r2SCAN meta-GGA run on Sc4Mg3Hf in P4/mmm, tetragonal finished: bulk elastic modulus = 56 GPa
r2SCAN meta-GGA run on Zr3CoGa in C2/m, monoclinic finished: average volume of zirconium atoms by Bader partitioning = 17.8 Å^3, average volume of cobalt atoms by Bader partitioning = 19.6 Å^3, average volume of gallium atoms by Bader partitioning = 23.4 Å^3
r2SCAN meta-GGA run on Mg14CoZn in Amm2 finished: fractional change in magnetic moment per fractional change in volume = 0.35, B = 42.2 GPa
r2SCAN meta-GGA run on Ni3Te4Se2 in C2/m, monoclinic finished: C_abs/V of a small sphere in water (400–700 nm) = 17 μm²/μm³, C_abs/V of a small sphere in water (700–1350 nm) = 4.3 μm²/μm³